Computed values

Within rev-vdW-DF2//r2SCAN+rVV10, the reaction SiH3CH3(g) + H* → SiH2CH3* + H2(g) (exchange with a surface group; the two bonds swap partners) at a surface Ge atom on H-terminated Ge(001)-(2×1) (periodic surface cell, 2.56 nm²) (remark: not checked against measurements) is found to have an E_a from the adsorbed state of 2.14 eV, an apparent activation energy (TS relative to the separated reactants) of 1.90 eV, a backward barrier from the adsorbed products of 2.31 eV and an overall energy barrier including desorption (largest rise from any state to a later one) of 2.14 eV.